First-principles data

Q: What does r2SCAN give for orthorhombic Tb2FeC4 (No. 72) (remark: 4f moments left out)?
A: The total magnetic moment per atom is 0.00 μ_B/atom.

Q: What does r2SCAN+rVV10 give for cubic MgPdZn2 (No. 225)?
A: The total magnetic moment per atom is 0.00 μ_B/atom.

Task: estimate the r2SCAN result for orthorhombic Zr3Co3In (No. 63).
Answer: total magnetic moment per atom 0.00 μ_B/atom

Q: What does r2SCAN give for ZnAlAsS (Pmm2)?
A: The total magnetic moment per atom is 0.00 μ_B/atom.

Task: estimate the r2SCAN result for monoclinic Ba4SI3 (No. 13).
Answer: total magnetic moment per atom 0.00 μ_B/atom

Q: What does HSE06 give for trigonal Bi2In4Se9 (No. 165)?
A: The total magnetic moment per atom is 0.00 μ_B/atom.

Task: estimate the HSEsol result for rhombohedral ordered HgTe0.8S0.2 (No. 160).
Answer: total magnetic moment per atom 0.00 μ_B/atom

Q: What does r2SCAN+rVV10 give for orthorhombic MgAu2 (No. 63)?
A: The total magnetic moment per atom is 0.00 μ_B/atom.

Task: estimate the rev-vdW-DF2 result for cubic PdAsTe (No. 198).
Answer: total magnetic moment per atom 0.00 μ_B/atom

Q: What does r2SCAN give for orthorhombic Ca2NiRhSn2 (No. 26)?
A: The total magnetic moment per atom is 0.00 μ_B/atom.

Task: estimate the r2SCAN+U result for monoclinic ZrVO4 (No. 12) (remark: the magnetic order is undecided).
Answer: total magnetic moment per atom 0.00 μ_B/atom

Q: What does r2SCAN+rVV10 give for In2F3 (C2/m)?
A: The total magnetic moment per atom is 0.00 μ_B/atom.

Task: estimate the r2SCAN result for cubic Pr12Ni6Ge (No. 204) (remark: 4f moments left out).
Answer: total magnetic moment per atom 0.00 μ_B/atom

Task: estimate the HSEsol result for triclinic AsTeSe2 (No. 1).
Answer: total magnetic moment per atom 0.00 μ_B/atom

Q: What does r2SCAN0 give for tetragonal SrSm2Al2O7 (No. 139) (remark: 4f moments left out)?
A: The total magnetic moment per atom is 0.00 μ_B/atom.

Task: estimate the r2SCAN+rVV10 result for monoclinic Rb3BP2 (No. 15).
Answer: total magnetic moment per atom 0.00 μ_B/atom

Task: estimate the r2SCAN+rVV10 result for monoclinic TlCrSnS4 (No. 6).
Answer: total magnetic moment per atom 0.00 μ_B/atom

Task: estimate the r2SCAN result for Dy2Hg3Sn3 (Pmmm) (remark: 4f moments left out).
Answer: total magnetic moment per atom 0.00 μ_B/atom

Task: estimate the r2SCAN result for hexagonal BaFe2Al9 (No. 191).
Answer: total magnetic moment per atom 0.00 μ_B/atom

Q: What does r2SCAN give for orthorhombic Li2LaAu (No. 59)?
A: The total magnetic moment per atom is 0.00 μ_B/atom.

Q: What does r2SCAN give for MoPt2-type VPt2 (Immm)?
A: The total magnetic moment per atom is 0.00 μ_B/atom.

Q: What does r2SCAN give for Nb2Te2S (P21/m)?
A: The total magnetic moment per atom is 0.00 μ_B/atom.

Q: What does r2SCAN give for cubic ZrB12 (No. 225)?
A: The total magnetic moment per atom is 0.00 μ_B/atom.

Q: What does r2SCANh give for monoclinic Cu2SiSe3 (No. 9)?
A: The total magnetic moment per atom is 0.00 μ_B/atom.